Computed values

The (211) surface of ZrOs (Pm-3m) was studied in DFT-r2SCAN, where its work function equals 3.38 eV.

tetragonal calcium cadmium oxide Ca₁₃Cd₄O₁₇ (P4/mmm, No. 123) was studied in LAK, where its density equals 4.14 g/cm³.

β-cadmium diphosphide (P4₃2₁2, No. 96) was studied in an optimally tuned hybrid (PBE-based, with a spin-orbit correction), where its calculated excess of the least direct gap over the band gap, by the optimally tuned hybrid equals 0.17 eV.

Within r2SCAN+rVV10, orthorhombic CsZr₁₂Si₁₂Sb₈Te₄ (Fmmm, No. 69) is found to have a mean surface energy of the equilibrium shape of 0.46 J/m², a share of the equilibrium shape on its main form of face of 72 %, a flatness of the equilibrium shape of 4.71, an elongation of the equilibrium shape of 1.14, a sphericity of the equilibrium shape of 0.61 and a formation energy of a 5 nm particle of -0.606 eV per atom.

Within the study of adsorption in HSE06 (starting from r2SCAN+rVV10's structures), a (110) slab of cubic thallium indium phosphide TlIn₇P₈ (F-43m, No. 216) is found to have an adsorption energy of S by HSE06 of -0.03 eV.

Sr7Sb2O12 (R32) was studied in DFT-r2SCAN, where its volume equals 15.6 Å³/atom.

Within DFT-r2SCAN, triclinic TaSb₃O₁₀ (P1, No. 1) is found to have a density of 7.17 g/cm³, an energy above competing phases of -6 meV/atom and a cohesive energy of 4.95 eV/atom.

A Li-on-Be substitution (LiBe) in orthorhombic ZnBe₃Se₃S (Pmn2₁, No. 31) was studied in the study of a defect (r2SCAN+rVV10, along one configuration coordinate), where its room-temperature width of the acceptor's emission band equals 0.28 eV and its defect's Huang-Rhys factor equals 4.2.